CO adsorbed on Co/Si-terminated CoSi(100) precovered with 13.7 Si per nm², 1.17 nm² cell by rev-vdW-DF2 (remark: an adsorbed state may be short-lived) → adsorbate net charge from Bader charge analysis -1.01 e, adsorption-induced work function change 0.29 eV, ω<sub>max</sub> of the adsorbate (harmonic) 1713 cm^-1
Cp adsorbed on Mo/N-terminated β-Mo2N(001) by rev-vdW-DF2 → adsorbate net charge from Bader charge analysis -0.77 e, Δφ on adsorption at 1.08 nm² per adsorbate -0.36 eV, ω<sub>max</sub> of the adsorbate (harmonic) 3120 cm^-1
Hf(NMe2)4 adsorbed on hydroxylated β-Ga2O3(010), with 5.8 terminal OH and 5.8 bridging OH per nm², molecularly adsorbed at 0.73 per nm² by r2SCAN+rVV10 (remark: at best metastable, as a reacted form is lower in r2SCAN+rVV10) → Q<sub>Bader</sub>(adsorbate), net 0.16 e, shift in the local vacuum level above the surface upon adsorption -0.43 eV
Mo(NMe2)4 adsorbed on dried amorphous SiO2, with strained, exposed Si and 1.4 free OH per nm², coverage 0.69 per nm², intact by r2SCAN+rVV10 (remark: the program warned about an electronic state; not fully relaxed; one small patch, and a learned potential made the glass; the surface is metastable, as it has a lower form; at best metastable, as a reacted form is lower in r2SCAN+rVV10) → Q<sub>Bader</sub>(adsorbate), net -0.04 e, shift in the local vacuum level above the surface upon adsorption -1.61 eV, absolute Hirshfeld spin moment of the adsorbate 1.93 μ_B
SiH<sub>4</sub> adsorbate on the clean (110) surface of tungsten, molecularly adsorbed at 0.88 per nm² by r2SCAN+rVV10 (remark: partly dissociated, with a bond stretched by over 18%; at best metastable, as a reacted form is lower in r2SCAN+rVV10) → Q<sub>Bader</sub>(adsorbate), net -0.73 e, work function change upon adsorption -0.24 eV
aniline adsorbed on Ru(0001), with a quarter layer of O in hcp hollows (2×2), molecularly adsorbed at 0.99 per nm² by r2SCAN+rVV10 → Q<sub>Bader</sub>(adsorbate), net 0.17 e, work function change upon adsorption -0.92 eV
Ni(PF<sub>3</sub>) surface species on NiSi(010) with Ni and Si in the outermost layer (axis lengths b < a < c) by rev-vdW-DF2 → adsorbate net charge from Bader charge analysis -0.32 e, Δφ on adsorption at 1.16 nm² per adsorbate 0.11 eV, ω<sub>max</sub> of the adsorbate (harmonic) 833 cm^-1
SiOC(CF<sub>3</sub>)(CHC(CF<sub>3</sub>)(O))* on Ir(211) by rev-vdW-DF2 → adsorbate net charge from Bader charge analysis 0.14 e, Δφ on adsorption at 1.82 nm² per adsorbate 0.30 eV, ω<sub>max</sub> of the adsorbate (harmonic) 3061 cm^-1
N(CH<sub>3</sub>)<sub>2</sub> on (010)-oriented ScSi with a mixed Sc/Si terminating layer (crystal axes chosen so that c < a < b) by rev-vdW-DF2 → adsorbate net charge from Bader charge analysis -0.77 e, Δφ on adsorption at 1.16 nm² per adsorbate 0.08 eV, ω<sub>max</sub> of the adsorbate (harmonic) 2960 cm^-1
SiCl2F adsorbed on Ni-terminated δ-Ni2Si(100) (axes b < a < c) by rev-vdW-DF2 → adsorbate net charge from Bader charge analysis -0.19 e, Δφ on adsorption at 1.05 nm² per adsorbate 0.45 eV, ω<sub>max</sub> of the adsorbate (harmonic) 842 cm^-1
Al(N(CH<sub>3</sub>)<sub>2</sub>)3Cl* on RhAl(110) with mixed Al/Rh termination by rev-vdW-DF2 → adsorbate net charge from Bader charge analysis -0.82 e, Δφ on adsorption at 1.77 nm² per adsorbate -0.44 eV, ω<sub>max</sub> of the adsorbate (harmonic) 3077 cm^-1
B2* on the Si-terminated RhSi(011) surface (MnP structure type, axes b < a < c) by rev-vdW-DF2 → adsorbate net charge from Bader charge analysis -0.44 e, Δφ on adsorption at 1.58 nm² per adsorbate -0.01 eV, ω<sub>max</sub> of the adsorbate (harmonic) 909 cm^-1